Simulation summary

| compound | space group | system | method | remark | ΔE<sub>f</sub> [eV per atom] |
|---|---|---|---|---|---|
| monoclinic Zn<sub>3</sub>Sn<sub>2</sub>SiO<sub>9</sub> | C2 | - | DFT-PBEsol | - | -1.66 |
| monoclinic PtNiS<sub>4</sub> | P2/m | - | r2SCAN+D3(BJ) | - | -0.43 |
| monoclinic CdSn<sub>2</sub>O<sub>2</sub>Br<sub>2</sub> | C2/m | - | SevenNet-l3i5 (machine-learned potential) | doubtful: it includes the strain energy of another functional's geometry | -1.11 |
| CsTaP2O8 | C2/m | - | r2SCAN+rVV10 | - | -2.76 |
| trigonal Mo<sub>2</sub>CrRuN<sub>4</sub> | P3m1 | - | r2SCAN+rVV10 | - | -0.29 |
| orthorhombic Zn2CdSTeSe | I212121, No. 24 | - | PET-OMat-S (machine-learned potential) | - | -0.44 |
| orthorhombic NiCu<sub>6</sub>Ru<sub>2</sub> | Immm | - | DFT-r2SCAN | - | 0.24 |
| tetragonal Mg<sub>2</sub>LaPd<sub>2</sub> | I4/mmm | - | rVV10 | doubtful: it includes the strain energy of another functional's geometry | -0.66 |
| hexagonal TeAsCl | P6<sub>3</sub>mc | ultrathin sheet, 1L | mBEEF | doubtful: it includes the strain energy of another functional's geometry | -0.33 |
| BaPtGaSnGe | Aem2 | - | DFT-r2SCAN | - | -0.71 |
| orthorhombic V<sub>2</sub>W<sub>3</sub>Sn | Cmmm | - | TM | doubtful: it includes the strain energy of another functional's geometry | 0.14 |
| orthorhombic RbSr<sub>2</sub>BiO<sub>5</sub> | Immm | - | r2SCAN+D3(BJ) | - | -2.17 |
| tetragonal Ca<sub>4</sub>In<sub>2</sub>Ga<sub>2</sub>PN<sub>3</sub> | I4mm | - | DFT-HSE06 | doubtful: it includes the strain energy of another functional's geometry | -0.60 |
| orthorhombic ZnCPN | Fdd2 | - | OFR2 | doubtful: it includes the strain energy of another functional's geometry | 0.19 |
| trigonal Pt<sub>8</sub>Ag | P-31m | - | DFT-PBEsol | - | 0.02 |
| monoclinic LuLi<sub>5</sub> | C2/m | - | AM05 | doubtful: it includes the strain energy of another functional's geometry | 0.13 |